Calculated properties

DFT (PBEsol) predicts that Hg3PbSn2Ca3O6Cl6 (Cm) has a static k value of 15.2.
r2SCAN meta-GGA gives MoZrN2(10-10) surface (P31m) (15.1 Å thick film) a surface energy per unit area of 3.11 J/m2.
r2SCAN meta-GGA predicts that a neutral Cu interstitial in Sn2Si5CGe6 (P1) (28-atom cell) has a net spin magnetisation per cell of 0.996 Bohr magnetons and a largest atomic spin magnetic moment of 0.115 Bohr magnetons.
HSE12 gives a (001) film of InI2 (about 11 Å thick, with Br for the outermost I) a calculated Eg of 2.96 eV.
optB88-vdW gives Br substituting for Se (site 2 of 5) in Hf5S3Se5Te2 (P3m1) (1 in 15) (remark: doubtful: it includes the strain energy of another functional's geometry) a substitutional energy of -0.12 eV.
OFR2 gives a neutral Na antisite on the Ru site (Na_Ru) in RuSr2NaO6 (P21/c) (40-atom simulation cell, with respect to the elemental phases) (remark: doubtful: it includes the strain energy of another functional's geometry) a formation energy of 8.10 eV.
HSE06 hybrid DFT gives AlAg3(100) surface (C2/m) (8.0 Å thick film) a calculated Eg of 0.00 eV.
r2SCAN meta-GGA predicts that Ga4PtRu3(10-10) surface (R-3m) (4.9 Å thick film) has an E_vac − EF of 4.78 eV.
r2SCAN+rVV10 predicts that AlAuTi(110) surface (I4mm) (8.3 Å thick film) (remark: doubtful: it includes the strain energy of another functional's geometry) has a surface energy per unit area of 1.76 J/m2.
r2SCAN meta-GGA predicts that Fe at the vanadium position (Fe_V) (site 1 of 3) in V3HfO8 (Pmmm) (sublattice concentration 1/9) has a substitutional energy of 3.27 eV.
DFT (PBEsol) predicts that a (001)-oriented slab of GaNiO3 (~9 Å thick ({0001} of the parent hexagonal lattice), outermost Ga replaced by Sc) has a total magnetic moment per atom of 0.20 μ_B/atom.
revTPSS predicts that SnPb2S3(010) surface (Pmmn) (18.6 Å thick film) has a CBM depth below vacuum of 3.03 eV.
DFT (PBEsol) gives Cl at the O position (Cl_O) (2-fold site) in Hf2BiNaO6 (C2/m) (sublattice concentration 1/18) a net spin magnetisation per cell of 1 Bohr magnetons and a largest atomic spin magnetic moment of 0.164 Bohr magnetons.
DFT (PBEsol) predicts that the (100) surface of RuNbO4 (P-421m) (4.8 Å film) has an average DOS within approximately ±0.2 eV of the Fermi level of 0.234 states/eV per atom.
r2SCAN+rVV10 predicts that Zn substituting for W in 2H-WTe2 (P63/mmc) (1 in 8) has a largest atomic spin magnetic moment of 0.518 Bohr magnetons.
r2SCAN+SOC gives a neutral Pd vacancy (V_Pd) in BiPdMg2 (P4/mmm) (supercell of 32 atoms) an average DOS within approximately ±0.4 eV of the Fermi level of 0.343 states/eV per atom.
HSE12s predicts that W (Pm-3n) has a calculated Eg of 0.00 eV. In experiments on W (Pm-3n), the band gap is 0 eV (β, a metal, no gap).
PET-OMat-S (machine-learned potential) predicts that SnAuNi2 (I4/mmm) has an elastic tensor component C44 of 69.13 GPa and a Voigt-Reuss-Hill Poisson ratio ν_VRH of 0.388.
r2SCAN meta-GGA predicts that Ca4Cs4AsPSb2 (I4mm) (remark: doubtful) has a directionally averaged hole effective mass (harmonic mean) of 1.696 m₀.
HSE06 hybrid DFT predicts that Tl2MgSiSe4(100) surface (I-42m) (4.0 Å thick film) has a calculated Eg of 1.51 eV.
BEEF-vdW gives Al at the Ga position (Al_Ga) in GaPd2La (R-3m) (sublattice concentration 1/8) (remark: doubtful: it includes the strain energy of another functional's geometry) a substitutional energy of -0.17 eV.
r2SCAN meta-GGA gives ordered PtGe0.5Si0.5(100) surface (Pmc21) (9.1 Å thick film) an average DOS within approximately ±0.2 eV of the Fermi level of 0.347 states/eV per atom.
r2SCAN meta-GGA predicts that Fe3Si(0001) surface (P63/mmc) (4.1 Å thick film) (remark: doubtful) has a surface energy per unit area of 1.92 J/m2.
r2SCAN meta-GGA predicts that Ga3Sc5 (C2/m) has an average DOS within approximately ±0.4 eV of the Fermi level of 0.802 states/eV per atom.